Computed values

Compound  Case  Theory  Remark  Energy change on adsorption of the intact molecule (negative if bound) [eV]
a-SiO2 with a surface OH coverage of 4.1 per nm²  C6H6 adsorbed, slab cell with a surface area of 1.45 nm²  rev-vdW-DF2//r2SCAN+rVV10  not checked against measurements; one patch of a glass that a learned potential made; the slab has a lower form  -0.61